Crystal & Symmetry & System & Theory & Remark & Result \\
\hline
tetragonal BiSrS$_{2}$F & P4/nmm & S antisite on the F site (S$_{F}$) & HSE06 & By its imaginary polar vibration the perfect crystal would distort at 0 K, and these numbers are for the undistorted form & transition level above valence band (+2/+1) 1.10 eV; transition level below conduction band (+2/+1) 0.12 eV; transition level above valence band (+1/0) 1.22 eV; transition level below conduction band (+1/0) 0.00 eV \\
tetragonal Sr$_{3}$BN$_{3}$ & P4/mmm & B self-interstitial (B$_{i}$) & DD-RSH-CAM & further charges may be stable & transition level above valence band (+3/+2) 1.69 eV; transition level below conduction band (+3/+2) 0.11 eV; transition level above valence band (+2/+1) 1.75 eV; transition level below conduction band (+2/+1) 0.05 eV; transition level above valence band (+1/0) 1.78 eV; transition level below conduction band (+1/0) 0.01 eV \\
monoclinic BiSb$_{3}$Te$_{6}$ & Cm & vacant Bi site (Vac$_{Bi}$) & HSE06 & further charges may be stable & transition level above valence band (0/-1) 0.00 eV; transition level below conduction band (0/-1) 0.52 eV; transition level above valence band (-1/-2) 0.00 eV; transition level below conduction band (-1/-2) 0.52 eV; transition level above valence band (-2/-3) 0.00 eV; transition level below conduction band (-2/-3) 0.52 eV \\
cubic ordered AlSb$_{0.75}$As$_{0.25}$ & P$\bar{4}$3m & vacant As site (Vac$_{As}$) & DD-RSH-CAM & - & transition level above valence band (+3/+1) 0.15 eV; transition level below conduction band (+3/+1) 1.33 eV \\
orthorhombic dicalcium germanide & - & vacant Ge site (Vac$_{Ge}$) & DD-RSH-CAM & further charges may be stable & transition level above valence band (+2/+1) 0.45 eV; transition level below conduction band (+2/+1) 0.24 eV; transition level above valence band (+1/0) 0.66 eV; transition level below conduction band (+1/0) 0.03 eV \\
trigonal SnBiSbO$_{6}$ & P$\bar{3}$1c & Sn antisite on the Sb site (Sn$_{Sb}$) & r2SCAN with HSE06 band edges & - & transition level above valence band (0/-1) 0.02 eV \\
Zr2SeS3 & C2/m & interstitial S & HSE06 & further charges may be stable & transition level above valence band (0/-2) 1.13 eV; transition level below conduction band (0/-2) 0.22 eV \\
SrSb2F12 & P-1 & Sb on Sr's site & DD-RSH-CAM & - & transition level above valence band (+3/+1) 4.73 eV \\